Calculated properties

A defect pair of Sc incorporated on the Hf sublattice and W incorporated on the Hf sublattice in monoclinic HfO$_2$ in P2$_1$/c, #14 (charge +2, spin 1/2, about C1 symmetry, nucleus: W with 7 O at 1.85 to 2.25 Å, part of the defect, 3.66 Å from the atom with the most spin) was studied in HSE06 hybrid DFT (remark: transition-metal guests' couplings missed their lab check; the PAW potential made test molecules' isotropic parts too large; the isotropic part lacks core polarization; in a test radical the isotropic part was over 25% off the all-electron value), where its isotropic component of the ¹⁸³W hyperfine interaction equals -0.95 MHz.

the reaction CH3CHCHC* → CH2CHCHC* + H* on Si-terminated hexagonal MoSi2(10-11) was studied in RPBE//rev-vdW-DF2 (remark: not checked against measurements), where its ΔE$_{rxn}$ (species adsorbed separately) equals 0.09 eV.

Within HSE06-D3(BJ)//r²SCAN+rVV10, the etch step (*Ge)GeF3 + *Ge-F → *Ge + *Ge + GeF4(g) (GeF4 leaving, with a neighbour's F; once the site has reacted with 2 F2) on Ge(110) surface with each topmost Ge atom bonded to one F atom (1.36 nm² supercell) (remark: r2SCAN+rVV10 missed its lab check on desorption; a better way to the gas may need less; may include the relief of strain in an etched pit; other bonds change too) is found to have a desorption energy of the gas-phase product of -0.17 eV.

Within RPBE//rev-vdW-DF2, the reaction SiH$_2$Cl$_2$* → SiHCl$_2$* + H* on Si-terminated NbSi$_2$(10-12) precovered with 7.8 CH$_3$O per nm² (1.53 nm² surface supercell) (remark: the surface itself rearranges; an adsorbed state may be short-lived; it may split as it lands; the saddle has no imaginary mode on a rigid slab; the layer rearranges into a higher form than its reference, and a lower one may exist; the reactant is unbound in this method, so this means little) is found to have an activation energy (E$_a$) relative to the adsorbed reactant state of 2.77 eV.

Within ωB97M-V/C-PCM//B3LYP-D4, the Al-P bond-breaking step in wet etching of AlP (modeled by the Al(OH)$_2$(H$_2$O)-PH$_2$ cluster) by liquid water (hydrolysis pathway, in pure water, 3 extra water molecules treated explicitly) (remark: this method missed its lab check; the metal has fewer neighbors than in many solids, so may react far more easily than its film; the metal may hold too few waters; ωB97M-V's barriers on metals are below measured ones) is found to have a ΔG‡(25 °C, largest rise from reactants or any earlier minimum) of 55.5 kJ/mol and a log10 of the Eyring rate constant per bond (s⁻¹) in pure water at 25 °C of 3.1.

Within HSE06 hybrid DFT, Hf incorporated on the Si sublattice in Si$_2$CN$_4$ in Aea2, #41 (remark: this charge state isn't settled) is found to have a shortest Hf–N separation, defect charge 0 of 2.01 Å, an off-center displacement of Hf (charge state 0) of 0.28 Å, a shortest Hf–N separation, defect charge -2 of 1.98 Å, an off-center displacement of Hf (charge state -2) of 0.47 Å, a shortest Hf–N separation, defect charge -3 of 1.98 Å and an off-center displacement of Hf (charge state -3) of 0.64 Å.

Within HSE06 on r²SCAN geometries, an O atom (bonded to 3 In and 1 Ga at 1.95 to 2.35 Å) in amorphous indium gallium oxide with an atomic In:Ga ratio of 3:1 (no defects, quench #8) (remark: such values missed their lab check; a learned potential made the glass) is found to have a C_Q (e²qQ/h) of ¹⁷O of -1.61 MHz.

Within r²SCAN + T-matrix and Boltzmann transport, Zr on Ga's site in zinc-blende GaAs in F-43m (neutral, 1 unpaired electron, 1e20 defects/cm³) (remark: this method missed its lab check; leaves out scattering by the defect's spin or reorientation) is found to have a κ$_{ph}$ at 300 K for a 20 nm phonon-boundary scattering length of 5.43 W/mK, a κ$_{ph}$ at 300 K for a 100 nm phonon-boundary scattering length of 9.69 W/mK and a κ$_{ph}$ at 300 K for a 1000 nm phonon-boundary scattering length of 13.5 W/mK.

Mn diffusion via vacancies in MoP in P-6m2, #187 (substitutional on the Mo site, paired with a Mo vacancy, chemical potentials limited by the elemental phases or spontaneous vacancy formation, competing compounds neglected) was studied in RPBE on r²SCAN geometries (remark: the same calculation in r2SCAN missed its lab check; diffusion in real samples may be far faster), where its E$_a$ for diffusion, equilibrium c$_v$, Mo-rich equals 5.65 eV and its E$_a$ for diffusion, equilibrium c$_v$, P-rich equals 4.40 eV.

gaseous Si(iPr)F2 (name: difluoro(isopropyl)silicon) was studied in G0W0@ωB97X-D3(BJ)//ωB97X-D3(BJ) (remark: not checked against measurements), where its ionisation energy of occupied level 7, counted from the highest, degenerate levels grouped equals 15.3 eV, its ionisation energy of occupied level 8, counted from the highest, degenerate levels grouped equals 15.4 eV, its ionisation energy of occupied level 9, counted from the highest, degenerate levels grouped equals 15.6 eV, its ionisation energy of occupied level 10, counted from the highest, degenerate levels grouped equals 16.0 eV, its ionisation energy of occupied level 11, counted from the highest, degenerate levels grouped equals 16.2 eV and its ionisation energy of occupied level 12, counted from the highest, degenerate levels grouped equals 16.2 eV.

A Zn atom (bonded to 3 O; to 4 O without the defect; 2.33 Å from the defect) at an O vacancy (charge +2; the missing O was bonded to 2 Ga and 1 Zn; nearest metals Ga at 1.9 Å, Zn at 2.3 Å, Ga at 2.6 Å, Zn at 3.2 Å and Zn at 3.2 Å) in a-In–Ga–Zn–O with cation ratio In:Ga:Zn = 1:2:1 was studied in HSE06 on r²SCAN geometries (remark: such values missed their lab check; a learned potential made the glass), where its C_Q(⁶⁷Zn) equals 52.3 MHz.

initially bare anatase TiO2(001), after adsorbing 1.6 HBr per nm² (1.28 nm² cell) was studied in r²SCAN+rVV10 (remark: a rebuilt layer, which a real surface needn't reach; the starting surface has a lower form), where its average Bader charge, before surface modification, on surface Ti atoms that receive 1 added Br equals 2.29 e, its post-modification mean Bader charge of surface Ti bound to 1 added Br equals 2.23 e, its d$_{bb}$(Ti–O), mean over intact back bonds, before modification, surface Ti bonded to 1 added Br equals 1.966 Å and its d$_{bb}$(Ti–O), mean over intact back bonds, after modification, surface Ti bonded to 1 added Br equals 1.875 Å.